First-principles data

Q: What does HSE06@PBE give for neutral interstitial Se in SnGe5Se6 (#6) (24-atom supercell) (remark: doubtful: the step to a band edge, which was taken from another method's bands, may not hold here)?
A: The calculated widest DOS gap near the Fermi level EF is 0.467 eV and the calculated gap between the highest occupied and lowest unoccupied levels is 0.467 eV.

Q: What does PBE0@PBE give for a neutral Mo-on-W antisite in WMoTe4 (Pmma) (24-atom cell) (remark: doubtful: the step to a band edge, which was taken from another method's bands, may not hold here)?
A: The calculated widest DOS gap near the Fermi level EF is 1.783 eV and the calculated gap between the highest occupied and lowest unoccupied levels is 1.783 eV.

Task: estimate the DFT (PBE) result for an isolated sheet of Bi2InSbTe6.
Answer: calculated widest DOS gap near the Fermi level EF 0.585 eV and calculated gap between the highest occupied and lowest unoccupied levels 0.585 eV

Q: What does DFT (PBEsol) give for a neutral Ge-on-Te antisite (site 1 of 4) in SnGe4STe4 (#8) (30-atom supercell) (remark: doubtful)?
A: The calculated widest DOS gap near the Fermi level EF is 0.536 eV.

Q: What does DFT (r2SCAN) give for an Ag dopant on a Sn site in SnBiSbTe4 (#12) (1 of 6 replaced)?
A: The calculated widest DOS gap near the Fermi level EF is 0.515 eV and the calculated gap between the highest occupied and lowest unoccupied levels is 0.000 eV.

Task: estimate the DFT (PBE) result for a neutral Sc vacancy (site 1 of 2) in LaGaSc2O6 (R3) (40-atom cell).
Answer: calculated widest DOS gap near the Fermi level EF 4.020 eV and calculated gap between the highest occupied and lowest unoccupied levels 0.190 eV

Task: estimate the DFT (r2SCAN) result for a neutral Hg-on-Cd antisite (site 2 of 4) in Cd4Hg2S3Se3 (#156) (36-atom supercell).
Answer: calculated widest DOS gap near the Fermi level EF 0.346 eV and calculated gap between the highest occupied and lowest unoccupied levels 0.346 eV

Q: What does DFT (PBE) give for a neutral Mo-on-W antisite in WMoS3Se (#156) (24-atom supercell)?
A: The calculated widest DOS gap near the Fermi level EF is 0.733 eV and the calculated gap between the highest occupied and lowest unoccupied levels is 0.733 eV.

Task: estimate the DFT (r2SCAN) result for Sc5InAlN7 (#8).
Answer: calculated widest DOS gap near the Fermi level EF 1.174 eV and calculated gap between the highest occupied and lowest unoccupied levels 1.174 eV

Experimentally, undoped Cu2O (cuprite, Pn-3m) has a band gap of 2.1 eV.
Q: What does DFT (r2SCAN) give for a Pd dopant on a Cu site in cuprite (cuprous oxide) (1 of 16 replaced)?
A: The calculated widest DOS gap near the Fermi level EF is 0.414 eV and the calculated gap between the highest occupied and lowest unoccupied levels is 0.000 eV.

Q: What does PBE0 give for Ag substituting for Zn (site 2 of 5) in MgZn5O6 (P3m1) (1 in 15)?
A: The calculated widest DOS gap near the Fermi level EF is 1.825 eV, the calculated gap between the highest occupied and lowest unoccupied levels is 0.000 eV and the largest atomic spin magnetic moment is 0.280 Bohr magnetons.

In the lab, Mg3P2 (Ia-3) shows a band gap of 1.6 eV (approximate value).
Q: What does PBE0 give for cubic magnesium phosphide?
A: The calculated widest DOS gap near the Fermi level EF is 2.890 eV and the calculated gap between the highest occupied and lowest unoccupied levels is 2.890 eV.

Q: What does hybrid DFT (HSE06) give for a K dopant on a Ba site in fluorite-type barium chloride (with 25% potassium)?
A: The calculated widest DOS gap near the Fermi level EF is 6.213 eV, the calculated gap between the highest occupied and lowest unoccupied levels is 0.000 eV, the total magnetic moment per cell is 1 Bohr magnetons and the largest atomic spin magnetic moment is 0.125 Bohr magnetons.

Q: What does DFT (PBE) give for Ta substituting for Zr (site 1 of 2) in HfZr3O8 (I-42m) (1 in 12) (remark: doubtful: the moment doesn't fit the electron count, so bands are partly filled on this k-mesh)?
A: The calculated widest DOS gap near the Fermi level EF is 3.801 eV and the calculated gap between the highest occupied and lowest unoccupied levels is 0.000 eV.

As measured, Si0.5Ge0.5 (alloy, amorphous) has an optical gap of 1.45 eV (film, hydrogenated a-Si,Ge:H, about 50 at.% Ge, glow discharge, Tauc plot).
Q: What does hybrid DFT (HSE06) give for SiGe (Amm2) (under -1.2% of biaxial strain in the (100) plane ({110} on the underlying cubic axes))?
A: The calculated widest DOS gap near the Fermi level EF is 0.973 eV and the calculated gap between the highest occupied and lowest unoccupied levels is 0.973 eV.

Task: estimate the DFT (LDA) result for a neutral Li interstitial in ScGa2AlO6 (Cm) (30-atom cell).
Answer: calculated widest DOS gap near the Fermi level EF 3.245 eV and calculated gap between the highest occupied and lowest unoccupied levels 0.000 eV

Experimentally, undoped MgSiO3 (enstatite, Pbca) has a band gap of 8.8 eV (300 K, normal-incidence specular reflectance).
Q: What does PBE0@PBE give for a Ge dopant on a Si site (site 1 of 2) in magnesium metasilicate (MgSiO3) (#44) (1 of 6 replaced)?
A: The calculated widest DOS gap near the Fermi level EF is 6.595 eV and the calculated gap between the highest occupied and lowest unoccupied levels is 6.595 eV.

Q: What does DFT (PBE) give for neutral interstitial H in NaLiC2 (#5) (24-atom supercell)?
A: The calculated widest DOS gap near the Fermi level EF is 1.371 eV and the calculated gap between the highest occupied and lowest unoccupied levels is 1.371 eV.

Q: What does PBE+D3(BJ) give for In3GaSe3S (#156)?
A: The calculated widest DOS gap near the Fermi level EF is 0.474 eV and the calculated gap between the highest occupied and lowest unoccupied levels is 0.474 eV.

Q: What does DFT (PBE) give for the neutral O vacancy (site 2 of 4) in BaSr2Ti3O9 (#65) (30-atom supercell) (remark: doubtful: the moment doesn't fit the electron count, so bands are partly filled on this k-mesh)?
A: The calculated widest DOS gap near the Fermi level EF is 1.699 eV and the calculated gap between the highest occupied and lowest unoccupied levels is 0.000 eV.

When ZnSe0.5Te0.5 (alloy, F-43m) is measured, the band gap is 2.12 eV.
Task: estimate the mBJ result for Zn2SeTe (#156).
Answer: calculated widest DOS gap near the Fermi level EF 1.780 eV and calculated gap between the highest occupied and lowest unoccupied levels 1.780 eV

Q: What does hybrid DFT (HSE06) give for CuH (P63mc)?
A: The calculated widest DOS gap near the Fermi level EF is 1.599 eV and the calculated gap between the highest occupied and lowest unoccupied levels is 1.599 eV.

Q: What does HSEsol give for a Mn dopant on a Fe site (site 2 of 2) in SrFe2P4O14 (#2) (1 of 4 replaced) (remark: not the ground state)?
A: The calculated widest DOS gap near the Fermi level EF is 3.423 eV, the calculated gap between the highest occupied and lowest unoccupied levels is 3.423 eV, the total magnetic moment per cell is 19 Bohr magnetons and the largest atomic spin magnetic moment is 4.070 Bohr magnetons.

Task: estimate the HSE06+D3(BJ) result for an isolated sheet of tin monoxide (SnO).
Answer: calculated widest DOS gap near the Fermi level EF 3.989 eV and calculated gap between the highest occupied and lowest unoccupied levels 3.989 eV